Computed values

When a N$_\text{Se}$ center in Mg$_{2}$TeSe in I$\bar{4}$2d, No. 122 is calculated with r2SCAN+rVV10 with HSE06 band edges (remark: further charges may be stable), the trap level E$_{t}$ − E$_{v}$ (0/-) is 0.79 eV and the trap depth E$_{c}$ − E$_{t}$ (0/-) is 2.48 eV.
We ran r²SCAN on a dilute Co solute in Ti2AlO in P63/mmc (remark: it replaces Al; with a chemical potential of -0.72 eV for the replaced atom) and found that its dissolution energy from the elemental solute is 0.68 eV.